Simulation summary

AlInN4Sc2 (C2/m) / PBEsol / reciprocal of the direction-averaged inverse hole effective mass 0.644 m_0
CSi2 (P3m1), (11-20) surface plane, 4.8 Å thin film / PBEsol / average nearest-neighbor distance 1.930 Å / separation of the film's two opposite outermost atomic planes 4.464 Å / minimum nearest-neighbour distance 1.795 Å
In2Ga4As5Sb (P3m1), neutral In vacancy (next to 4 As), 36-atom cell, from the pure elements / MS2 (remark: doubtful: it includes the strain energy of another functional's geometry) / formation enthalpy 2.57 eV
Al2SSe (R3m), 2D slab, 2L / PBE+D3(BJ) / average nearest-neighbor distance 2.385 Å / z_max − z_min of the atomic positions 12.83 Å / average spacing between adjacent layers 8.006 Å
half-Heusler GePtTi (F-43m), (110) surface plane, 8.4 Å thin film / r2SCAN / E_surf 2.11 J m-2
1T-PtS2 (P-3m1), sheet, 2 layers / HSE06@PBE / CBM depth below vacuum 4.62 eV
CeNi2SiGe (I4mm) / PBE / volume 16.2 Å³ per atom
Au4KSn2 (I4/mcm), v_Sn^{0}, 28-atom simulation cell / PW91 / electronic density of states near the Fermi level (within about 0.4 eV) 0.330 states/eV per atom
AlGa2InO6 (R3) / PBEsol / calculated maximum gap around the Fermi energy 2.670 eV / calculated HOMO-LUMO energy gap ΔE_HL 2.670 eV
BiInNiZn (P3m1), (11-20) surface plane, 8.6 Å thin film / PBEsol / average nearest-neighbor distance 2.538 Å / separation of the film's two opposite outermost atomic planes 7.029 Å / minimum nearest-neighbour distance 2.448 Å
PdPtSi2 (Pmc2_1), (010) surface plane, 18.0 Å thin film / r2SCAN+SOC / electronic density of states near the Fermi level (within about 0.2 eV) 0.388 states/eV per atom
LiZnN (F-43m), (110) surface, 5.2 Å film / PBEsol / E_surf 1.22 J m-2
Cd2SSe (P4/mmm) / PBEsol / θ_D from the mean sound velocity 282.7 K
AsNa3Se4 (P-42_1c) / PBE / unit-cell parameter a 7.427 Å / cell length c 7.475 Å / volumetric mass density 3.703 g/cm³ / average nearest-neighbor distance 2.613 Å / minimum nearest-neighbour distance 2.363 Å
Ca2Cl2CuO2 (I4/mmm), (100) surface plane, 9.6 Å thin film / r2SCAN / electron work function 4.47 eV
Nb3O8V (C222) / PBE / electronic density of states near the Fermi level (within about 0.4 eV) 0.315 states/eV per atom
MnGa4 (R-3m), Sn substituting for Ga, 1 in 24 / PBEsol / electronic density of states near the Fermi level (within about 0.4 eV) 0.391 states/eV per atom / total spin moment per cell 0.000 Bohr magnetons / max. atomic spin moment m_s 1.177 Bohr magnetons
B3P2Sb (P3m1), neutral P vacancy (site 1 of 2), 24-atom cell / rSCAN / total spin moment per cell 1 Bohr magnetons / max. atomic spin moment m_s 0.340 Bohr magnetons
AsNb2P3Ta2 (Cm) / PET-OMat-S (machine-learned potential) / volume 16.5 Å³ per atom
Cu2Mg2SbSn (Pmn2_1), (100) surface plane, 6.5 Å thin film / r2SCAN / E_surf 0.98 J m-2
O5S3W4, v_O^{0} (site 3 of 4) in a sheet, 36-atom simulation cell / PBEsol / z_max − z_min of the atomic positions 3.398 Å / average displacement of first-nearest-neighbor atoms away from the defect site -0.001 Å / largest displacement magnitude among host-lattice atoms 0.058 Å
Al2Ge2S5 (P-3m1), 2D slab, 1L / r2SCAN / E_vac − E_VBM 5.49 eV
Al7P6As (Cm), neutral Al vacancy (site 4 of 7), 42-atom cell / WC (remark: doubtful) / total spin moment per cell 0.466 Bohr magnetons / max. atomic spin moment m_s 0.068 Bohr magnetons
Be2LaScO5 (Cc) / PBE / reciprocal of the direction-averaged inverse hole effective mass 1.242 m_0